defect chalcopyrite ZnAl₂Te₄ (100)/tetragonal CuInSe₂ (110) interface; r2SCAN+rVV10 with HSE06 band edges; hole barrier from ZnAl₂Te₄ into CuInSe₂ -1.05 eV; electron barrier from CuInSe₂ into ZnAl₂Te₄ 0.41 eV
Mg on InP(001); r²SCAN; specific interface energy γi -0.36 J/m2
Ru2B3 on AlGaN2(0001); r²SCAN; specific interface energy γi 1.97 J/m2
MAX-phase Ti₂AlN (0001) contact to trigonal BaMg₂As₂ (0001); r2SCAN+rVV10 with HSE06 band edges (remark: this method failed a lab check: a barrier's change between two metals on one substrate); n-type Schottky barrier height 0.06 eV; p-type Schottky barrier height 1.51 eV
hexagonal WC (11-20)/tetragonal KAlF₄ (001) interface; r2SCAN+rVV10 (remark: this method failed a lab check: work of separation); ideal work of separation 0.36 J/m2
Mo₃Si/InGaAs₂ (001) stack; r2SCAN with HSE06 band edges (remark: this method failed a lab check: a barrier's change between two contacts on one III–V crystal; this method failed a lab check: a barrier's change between two nitrides or other such compounds on Si or Ge); n-type Schottky barrier height -0.05 eV; p-type Schottky barrier height 0.56 eV
amorphous Al0.8Sc0.2O1.5 on GaAs; r2SCAN with hybrid band edges (remark: a learned potential made the glass; this method failed its lab check); electron tunneling barrier 2.319 eV; hole tunneling barrier 3.432 eV
rhombohedral NaYS₂ (10-14)/β-PbF₂ (110) interface; r2SCAN+rVV10; ideal work of separation 0.83 J/m2; minimum distance across the interface d_min 2.22 Å; interface dipole 0.92 eV
MoSe2 on HfNBr; HSE06 with r2SCAN's spin-orbit shift; calculated Eg(HfNBr) 2.972 eV; calculated Eg(MoSe₂) 1.795 eV
F-43m AlSb(100) on P4/nmm SnO(001); r2SCAN+rVV10 with HSE06 band edges; hole barrier from AlSb into SnO 0.30 eV; electron barrier from SnO into AlSb 1.61 eV
interface of Ge₀.₉₀₆₂₅Si₀.₀₉₃₇₅ with Ge₀.₇₅Si₀.₂₅, pseudomorphic on Ge(001); HSE06+SOC; electron barrier from Ge0.90625Si0.09375 into Ge0.75Si0.25 -0.080 eV; hole barrier from Ge0.90625Si0.09375 into Ge0.75Si0.25 0.091 eV; calculated Eg(Si₀.₀₉₃₇₅Ge₀.₉₀₆₂₅) 0.776 eV; calculated Eg(Si₀.₂₅Ge₀.₇₅) 0.788 eV
SiO₂ (101) [P4₁2₁2]/α-AlAsO₄ (0001) interface; r2SCAN+rVV10 with HSE06 band edges; hole barrier from SiO₂ into AlAsO₄ 0.90 eV; electron barrier from AlAsO₄ into SiO₂ 2.23 eV
Sr (111)/Nb₂O₅ (111) interface; r2SCAN+rVV10; metal–substrate distance 0.51 Å
monolayer arsenene on a Sn (100) electrode; r2SCAN+rVV10 with HSE06 band edges (remark: this method failed a lab check: a barrier's change between two contacts, against spectra); n-type Schottky barrier height 0.694 eV; p-type Schottky barrier height 1.41 eV
C2 BaTi2O5(001) on Cmce Bi2TeO6(111); r2SCAN+rVV10; ideal work of separation 0.83 J/m2; minimum distance across the interface d_min 2.28 Å; interface dipole -1.34 eV
Imma BaAg2(011) on P63/mmc Ru(0001); r2SCAN+rVV10; ideal work of separation 2.18 J/m2; minimum distance across the interface d_min 2.69 Å; contact potential difference Φ(BaAg₂) − Φ(Ru) -2.79 eV